Calculated properties

Crystal, Space group, Case, Method, Remark, γ_surf [J m-2]
(110) CoPtPdNi surface, "P4mm, No. 99", d_slab = 5.6 Å, PBEsol, -, 2.37
MgCuP, Pnma, "(100) surface, 6.5 Å film", LDA, doubtful: it includes the strain energy of another functional's geometry, 1.29
(0001) corundum-type indium oxide surface, -, d_slab = 9.7 Å, r2SCAN+D4, doubtful: it includes the strain energy of another functional's geometry, 1.52
CoSe, P63/mmc, "(11-20) surface, 3.5 Å film", PBE, doubtful: it includes the strain energy of another functional's geometry, -0.10
(11-20) chromium nitride surface, "P-6m2, No. 187", d_slab = 4.0 Å, PET-OMat-S (machine-learned potential), -, 2.54
(100) titanium orthosilicate surface, "Pmn21, No. 31", d_slab = 8.5 Å, optB86b-vdW, doubtful: it includes the strain energy of another functional's geometry, 1.69
(10-10) hexagonal cadmium telluride surface, -, d_slab = 4.0 Å, WC, doubtful: it includes the strain energy of another functional's geometry, 0.29
SnO2, P3221, "(0001) surface, 10.4 Å film", PBEsol, -, 0.61